Simulation summary

compound  space group  functional  mean distance from the Mo site to its 6 nearest neighbours [Å]
MoZr₂Te₆  C2/m  rev-vdW-DF2  2.802
MoPt₂TeSe₅  Cm  GGA-PBEsol  2.573
MoPt₂S₆  C2/m  rVV10  2.486
PdMoTe₄  Cm  r2SCAN+rVV10  2.732
MoTiSe4  C2/m  r2SCAN+rVV10  2.552
MoZrHf₂Se₈  C2/m  rev-vdW-DF2  2.598
MoZrS₄  C2/m  r2SCAN+D3(BJ)  2.446
Pt₂VMoSe₈  P2/m  r2SCAN+rVV10  2.580
MoVSe₃Te  Cm  r2SCAN+D3(BJ)  2.610
Co₃WMo  Cc  GGA-PBEsol  2.488
MoSn3S6Se2  Pm  rev-vdW-DF2  2.488
MoCrN₂  Cm  GGA-PBEsol  2.124